{"formula": "appearance of Cl⁺ from gaseous WF2Cl3 under electron impact (co-products: WF2Cl2 + 2 e⁻)", "xc": "CCSD(T)//ωB97X-D3(BJ)", "remark": "not checked against measurements", "thermochemical onset at 0 K [eV]": 16.23}
{"formula": "the gas-phase dissociative ionization e⁻ + SnH2(NMe2) → SnH(NMe2)⁺ + H + 2 e⁻", "xc": "r²SCAN-D4//ωB97X-D3(BJ)", "remark": "not checked against measurements", "thermochemical onset at 0 K [eV]": 9.20}
{"formula": "the gas-phase dissociative electron attachment e⁻ + GeH2Me2 → GeHMe2 + H⁻", "xc": "ωB97M-V//ωB97X-D3(BJ)", "remark": "not checked against measurements", "thermochemical onset at 0 K [eV]": 2.83}
{"formula": "gas-phase dissociative ionization e⁻ + ScH(OMe)2 → Sc(OMe)2 + H⁺ + 2 e⁻", "xc": "ωB97M-V//ωB97X-D3(BJ)", "remark": "not checked against measurements", "thermochemical onset at 0 K [eV]": 16.58}
{"formula": "gas-phase ion-pair formation e⁻ + Co(EtCp)H → Co(EtCp)⁺ + H⁻ + e⁻", "xc": "B2GP-PLYP-D3(BJ)//ωB97X-D3(BJ)", "remark": "not checked against measurements", "thermochemical onset at 0 K [eV]": 9.00}
{"formula": "the gas-phase dissociative electron attachment e⁻ + (SiF3)2O → SiF3OSiF2⁻ + F", "case": "parent molecule: hexafluorodisiloxane", "xc": "r²SCAN-D4//ωB97X-D3(BJ)", "remark": "not checked against measurements", "thermochemical onset at 0 K [eV]": 4.37}
{"formula": "appearance of Br⁺ from gaseous PtOBr2 under electron impact (co-products: PtOBr + 2 e⁻)", "xc": "B2GP-PLYP-D3(BJ)//ωB97X-D3(BJ)", "remark": "not checked against measurements; includes a large, rough spin-orbit shift; a ground state's spin is unsure", "thermochemical onset at 0 K [eV]": 13.55}
{"formula": "the gas-phase dissociative ionization e⁻ + RuI2 → RuI + I⁺ + 2 e⁻", "xc": "ωB97M-V//ωB97X-D3(BJ)", "remark": "not checked against measurements; includes a large, rough spin-orbit shift", "thermochemical onset at 0 K [eV]": 12.79}
{"formula": "gas-phase dissociative ionization e⁻ + InH2(hmds) → InH2⁺ + hmds + 2 e⁻", "case": "hmds: bis(trimethylsilyl)amido", "xc": "ωB97M-V//ωB97X-D3(BJ)", "remark": "not checked against measurements", "thermochemical onset at 0 K [eV]": 10.18}
{"formula": "gas-phase dissociative ionization e⁻ + Ta(OMe)2 → Ta(OMe)⁺ + OCH3 + 2 e⁻", "xc": "PBE0-D3(BJ)//ωB97X-D3(BJ)", "remark": "not checked against measurements; a ground state's spin is unsure", "thermochemical onset at 0 K [eV]": 11.60}
{"formula": "dissociative (e,2e) ionization of gas-phase Ta(NH2)2 to NH2⁺ and neutral Ta(NH2)", "xc": "PBE0-D3(BJ)//ωB97X-D3(BJ)", "remark": "not checked against measurements", "thermochemical onset at 0 K [eV]": 15.42}
{"formula": "the gas-phase dissociative ionization e⁻ + Co(CO)(NO)(N2) → Co(CO)(NO) + N2⁺ + 2 e⁻", "xc": "PBE0-D3(BJ)//ωB97X-D3(BJ)", "remark": "not checked against measurements", "thermochemical onset at 0 K [eV]": 16.38}
{"formula": "gas-phase dissociative electron attachment e⁻ + Ti(vinyl)(OMe)3 → Ti(vinyl)(OMe)2 + OCH3⁻", "xc": "ωB97M-V//ωB97X-D3(BJ)", "remark": "not checked against measurements", "thermochemical onset at 0 K [eV]": 2.64}
{"formula": "Pd⁺ + S⁻ ion-pair channel in gas-phase electron–PdS collisions", "xc": "ωB97M-V//ωB97X-D3(BJ)", "remark": "not checked against measurements; unsure, as CCSD(T) disagrees; includes a large, rough spin-orbit shift", "thermochemical onset at 0 K [eV]": 8.47}
{"formula": "electron-induced dipolar dissociation of gaseous CH2ClBr into H⁻ and CHClBr⁺", "xc": "r²SCAN-D4//ωB97X-D3(BJ)", "remark": "not checked against measurements", "thermochemical onset at 0 K [eV]": 11.39}
{"formula": "the gas-phase dissociative electron attachment e⁻ + TaCl5(AsH3) → TaCl4(AsH3)⁻ + Cl", "xc": "PBE0-D3(BJ)//ωB97X-D3(BJ)", "remark": "not checked against measurements", "thermochemical onset at 0 K [eV]": 1.77}
{"formula": "gas-phase dissociative ionization e⁻ + GaMe2(nBu) → GaMe(nBu)⁺ + CH3 + 2 e⁻", "xc": "PBE0-D3(BJ)//ωB97X-D3(BJ)", "remark": "not checked against measurements", "thermochemical onset at 0 K [eV]": 8.66}
{"formula": "the gas-phase ion-pair formation e⁻ + SiF2(OSiH3) → SiF2⁻ + SiH3O⁺ (rearranged) + e⁻", "xc": "CCSD(T)//ωB97X-D3(BJ)", "remark": "not checked against measurements", "thermochemical onset at 0 K [eV]": 9.58}
{"formula": "gas-phase CuF⁺ production via e⁻ + CuF(OH) → CuF⁺ + OH + 2e⁻", "xc": "r²SCAN-D4//ωB97X-D3(BJ)", "remark": "not checked against measurements", "thermochemical onset at 0 K [eV]": 13.59}
{"formula": "SbCl2⁺ + O + 2e⁻ channel in electron ionization of gaseous SbOCl2", "xc": "ωB97M-V//ωB97X-D3(BJ)", "remark": "not checked against measurements", "thermochemical onset at 0 K [eV]": 11.27}
{"formula": "gas-phase dissociative electron attachment e⁻ + La(OMe)3 → La(OMe)2 + OCH3⁻", "xc": "ωB97M-V//ωB97X-D3(BJ)", "remark": "not checked against measurements", "thermochemical onset at 0 K [eV]": 3.20}
{"formula": "the gas-phase dissociative ionization e⁻ + SiF2(OtBu) → SiF2⁺ + OtBu + 2 e⁻", "xc": "ωB97M-V//ωB97X-D3(BJ)", "remark": "not checked against measurements", "thermochemical onset at 0 K [eV]": 13.52}
{"formula": "gas-phase dissociative electron attachment e⁻ + WO2(OEt)2 → WO2(OEt)⁻ + OEt", "xc": "r²SCAN-D4//ωB97X-D3(BJ)", "remark": "not checked against measurements; a structure keeps a stray imaginary mode", "thermochemical onset at 0 K [eV]": 2.71}
{"formula": "gas-phase dissociative ionization e⁻ + NMe2Pr → CH2NMe2⁺ + C2H5 + 2 e⁻", "case": "parent molecule: N,N-dimethylpropylamine", "xc": "B2GP-PLYP-D3(BJ)//ωB97X-D3(BJ)", "remark": "this method's mean absolute error is over its lab check's limit", "thermochemical onset at 0 K [eV]": 8.72}